First-principles data

PbSi9 (space group I-4, tetragonal), applied [110]–[001] shear of +3.6% by HSE06@PBE -> theoretical energy band gap 0.80 eV
ZrAl2SrO6 (space group R32, rhombohedral) by MACE-MPA-0 (machine-learned potential) -> V/N 10.5 A^3/atom
ZrMg2SiO6 (space group R3, rhombohedral) by RPBE (remark: doubtful: it includes the strain energy of another functional's geometry) -> formation energy from the elements -2.64 eV per atom
PtCo3Fe4 (space group Cmmm, orthorhombic), uniaxial strain ε = +1% along [010] by PBE -> V/N 12.2 A^3/atom
HfTiCN (space group P4/mmm, tetragonal) by PBEsol -> N(E) within ~0.2 eV of EF 0.300 states/eV per atom, mean magnitude of the group velocity on the Fermi surface 6.595 10⁵ m/s
VTiO4, two-dimensional crystal, +0.8% in-plane biaxial strain by PBEsol -> mean nearest-neighbor separation 1.939 Å, geometric thickness (center to center of the outermost atoms) 1.917 Å, shortest Ti–neighbor distance in the first coordination shell 1.954 Å, distance from titanium to the furthest atom in its first coordination sphere 1.974 Å
HfTiO4 (space group Pmmm), +2% biaxial strain in the (001) plane, other dimensions held by PBE -> theoretical lowest direct band-gap energy E_dir 1.786 eV
CuSnO2 (space group P4mm, tetragonal) by PBE+D3(BJ) (remark: doubtful) -> unit-cell edge length c 4.089 Å
GeSb2SeTe3, two-dimensional crystal, uniaxial ε = -1% along the shortest lattice translation by PBE -> theoretical lowest direct band-gap energy E_dir 0.748 eV
NiIrPt2Si4 (space group Pm, monoclinic) by MACE-MPA-0 (machine-learned potential) -> minimum optical phonon frequency ω_min at the Γ point (imaginary modes negative) 60.03 cm^-1
PbGe3Se4 (space group Cm), +2% biaxial strain in the (010) plane, other dimensions held by PBEsol -> strain energy 5.690 meV atom⁻¹, ⟨σ∥⟩ (tension positive) 1.892 GPa
WMo3O8 (space group Cmmm), on the lattice of WRu3O8 by PBEsol -> N(E) within ~0.4 eV of EF 0.453 states/eV per atom
rutile ZnF2 (space group P42/mnm), -0.8% uniaxial strain along [100] by PBEsol -> unit-cell edge length c 3.143 Å, calculated density 4.915 g/cc, mean nearest-neighbor separation 2.025 Å, shortest F–neighbor distance in the first coordination shell 2.025 Å, distance from fluorine to the furthest atom in its first coordination sphere 2.045 Å, average lateral strain 0.332 % [experimental value: unstrained ZnF2 (rutile, P42/mnm): a = 4.703, c = 3.134 Å; unstrained ZnF2 (tetragonal, P42/mnm): density 4.84 g/cm³]
Al2Fe2CaO7 (space group R-3c, rhombohedral) by r2SCAN -> total magnetic moment per atom 0.00 μ_B/atom
Cd2PbTe3 (space group P3m1, trigonal) by PBEsol (remark: without LO-TO splitting) -> highest Γ-point phonon frequency 148 cm^-1
AlIn2As3 (space group I-4m2, tetragonal) by GW (G0W0 from PBE) -> theoretical lowest direct band-gap energy E_dir 0.938 eV
NiRu (space group R-3m, rhombohedral), (0001) biaxial strain, ε = -0.75% by PBE -> V/N 12.4 A^3/atom
Ti2TaC2Si (space group P-6m2, hexagonal), +1.6% strain along [11-20], no Poisson relaxation by r2SCAN -> mean nearest-neighbor separation 2.234 Å, shortest Si–neighbor distance in the first coordination shell 2.662 Å, distance from silicon to the furthest atom in its first coordination sphere 2.715 Å
W6BaO18 (space group P6mm, hexagonal) by PET-MAD-S 1.6 (machine-learned potential) -> V/N 14.4 A^3/atom
SnPb2Se3 (space group I4/mmm, tetragonal), at a pressure of 2 GPa by PBEsol -> a 4.230 Å, unit-cell edge length c 17.95 Å, calculated density 7.960 g/cc, mean nearest-neighbor separation 2.962 Å, shortest Sn–neighbor distance in the first coordination shell 2.933 Å, distance from tin to the furthest atom in its first coordination sphere 2.991 Å
PbWO5 (space group Pm), on the lattice of HfWO5 by PBEsol -> average electron effective mass 0.50 m₀
Al4Ni3Pt (space group R3, rhombohedral) by PBEsol -> bulk modulus B0 176 GPa
TiBiO3 (space group Pm-3m, cubic), at a pressure of 6 GPa by PBEsol -> N(E) within ~0.2 eV of EF 0.434 states/eV per atom
cadmium sulfide (space group P63mc, hexagonal), (10-10) biaxial strain, ε = +0.5% by PBEsol -> unit-cell edge length c 27.06 Å, calculated density 4.814 g/cc, mean nearest-neighbor separation 2.528 Å, shortest Cd–neighbor distance in the first coordination shell 2.528 Å, distance from cadmium to the furthest atom in its first coordination sphere 2.531 Å, strain perpendicular to the (10-10) plane -0.546 % [experimental value: unstrained CdS (hexagonal, P63mc): density 4.82 g/cm³ (298 K)]
Li2MnFeO4 (space group P2), -0.75% uniaxial strain along [010] by PET-OMat-S (machine-learned potential) -> strain energy 0.255 meV atom⁻¹, uniaxial tensile stress (negative in compression) -1.123 GPa
B1 rubidium bromide, at a pressure of 4 GPa by HSE06@PBE -> theoretical lowest direct band-gap energy E_dir 5.872 eV [experimental value: RbBr (rock salt, Fm-3m) at ambient pressure: band gap 7.2 eV (mostly low-temperature values)]
wurtzite lithium fluoride, (0001) biaxial strain, ε = +1% by PBEsol -> a 3.128 Å, unit-cell edge length c 4.732 Å, calculated density 2.148 g/cc, mean nearest-neighbor separation 1.870 Å, shortest Li–neighbor distance in the first coordination shell 1.870 Å, distance from lithium to the furthest atom in its first coordination sphere 1.880 Å [experimental value: unstrained LiF (Fm-3m): density 2650 kg/m³ (298 K)]
TiSiO4 (space group F-43m), started as F-43m by r2SCAN -> average electron effective mass 3.86 m₀
NbZrPb2O6 (space group P4mm, tetragonal) by LDA -> N(E) within ~0.2 eV of EF 0.414 states/eV per atom
NiNbGe2Si2 (space group C2, monoclinic), at a pressure of 5 GPa by PET-OMat-S (machine-learned potential) -> V/N 14.5 A^3/atom
potassium aluminum molybdate (space group P-3m1, trigonal), (0001) biaxial strain, ε = -1.2% by PBE (remark: doubtful) -> average electron effective mass 3.52 m₀
Pb2MgO3 (space group P4mm, tetragonal) by rev-vdW-DF2 -> theoretical energy band gap 1.88 eV